Computed values

an O vacancy near the interface of SiO2 on 4H-SiC(1-100), 3.2 Å into the amorphous SiO2 from interface 2, at a site bonded to 2 Si; HSE06 hybrid DFT (remark: one site in one model; one charge is only metastable; this method missed its lab check; includes rebonding); ε_vert(+1 → 0) − E_VBM of 4H-SiC 2.00 eV; E_rel (q: +1 → 0, after the vertical transition) 2.47 eV; ΔQ between the relaxed geometries of charge states +1 and 0 6.6 amu^½ Å